CH3C* → CH2C* + H* on the Sc/Si-terminated ScSi(010) surface (lattice constants c < a < b) was studied in rev-vdW-DF2 (remark: this method missed its lab check), where its energy barrier for the surface reaction from the adsorbed initial state equals 0.89 eV.